Simulation summary

- Ti2W11Al5(001) slab (space group P2/m, #10), slab: large: RPBE RPBE-calculated hydrogen adsorption energy ΔE_H* -0.17 eV
- TaO(PO4) (space group P4/n, #85): DFT-r2SCAN theoretical electronic band gap 4.4 eV
- CaCuAl (space group Pbcm, #57): DFT-r2SCAN formation energy -0.3 eV atom⁻¹
- Pr3RhTe4 (space group Cc, #9): DFT-HSE06 (remark: 4f levels left out) theoretical direct gap Eg^dir 0.99 eV, theoretical Eg^SOC 0.94 eV